Computed values

- Ge2Si10H3, atomically thin sheet, outermost H replaced by F: DFT-PBEsol E_vac − E_VBM 6.6 eV
- francium nickel sulfide (Fr2Ni3S4) (Fmmm, #69), (110)-oriented surface, film thickness 5.1 Å: DFT-r2SCAN E_vac − E_VBM 2.9 eV